DFT results

Within PBEsol, N substituting for O (3-fold site) in monoclinic HfO2 (P21/c) (6.25% N) (remark: doubtful) is found to have a largest single-site spin moment (m_max) of 0.476 Bohr magnetons. tetradymite (Bi₂STe₂) was studied in r²SCAN+D3(BJ), where its unit-cell edge length a equals 4.255 Å, its c lattice constant equals 30.42 Å, its mass density equals 7.366 g/cc, its average nearest-neighbor distance equals 3.015 Å and its average interlayer spacing equals 10.14 Å. Measurements on it find a = 4.238, c = 29.589 Å (tetradymite) and a density of 7.332 g/cm³ (tetradymite, natural mineral). The (112̄0) facet of 2H-aluminum phosphide (9.7 Å slab) was studied in PBE+D3, where its ionization energy equals 5.69 eV. Within r²SCAN+D3(BJ), trigonal ordered NbS₀.₅Se₁.₅ (#156) (remark: doubtful) is found to have a DOS within ~0.4 eV of EF of 0.686 states/eV per atom. The (010) facet of monoclinic Cd₂SSe₂Zn (#8) (8.4 Å slab) was studied in PBE, where its average nearest-neighbor distance equals 2.438 Å, its extent of the slab's atomic coordinates along the surface normal equals 6.846 Å and its minimum nearest-neighbour distance equals 2.281 Å. Within PBEsol, the (112̄0) facet of rhombohedral ordered GaP₀.₂As₀.₈ (#160) (6.0 Å slab) is found to have an average nearest-neighbor distance of 2.413 Å, an extent of the slab's atomic coordinates along the surface normal of 4.509 Å and a minimum nearest-neighbour distance of 2.323 Å. Within PBEsol, a neutral Sr vacancy defect in rhombohedral Ni₂Sb₂SrTi (#160) (24-atom simulation cell) is found to have an average outward relaxation of the first-neighbor shell around the defect of -0.027 Å and a maximum host-atom displacement Δr_max of 0.064 Å. The (110) facet of beta-CoGa (12.2 Å slab) was studied in MS2, where its DOS within ~0.2 eV of EF equals 0.482 states/eV per atom. Within LDA, half-Heusler AuScSn (#216) is found to have a theoretical smallest valence-to-conduction band gap at the same k-point of 1.285 eV. The (110) facet of monoclinic As₂BaNi₂ (#12) (11.8 Å slab) was studied in PBEsol, where its electron work function equals 4.20 eV. A thin film exposing the (001) face of FeO₄Sr₂ (approximately 12 Å thick, indexed in the unit cell of the ordered structure) was studied in PBE, where its electron work function equals 2.48 eV. The (010) surface of LaTaO4 (Cmc21) (15.0 Å film) was studied in PBE, where its theoretical energy gap equals 3.32 eV. The (112̄0) facet of trigonal AlAs₃GaIn (#156) (8.2 Å slab) was studied in r²SCAN+rVV10, where its ionization energy equals 5.35 eV. Within PBE, a neutral Sb vacancy (site 2 of 2) in Sb4Se3Te3 (P-1) (30-atom cell, from the pure elements) (remark: doubtful: it includes the strain energy of another functional's geometry) is found to have a formation energy E_f of 1.34 eV. Within PBEsol, rhombohedral CdGaInO₄ (#160) is found to have a volume of 12.7 Å³ per atom. The (100) facet of monoclinic ordered In₀.₇₅Ga₀.₂₅Te₀.₅Se₀.₅ (#5) (4.1 Å slab) was studied in r2SCAN, where its specific surface energy equals 0.18 J m⁻².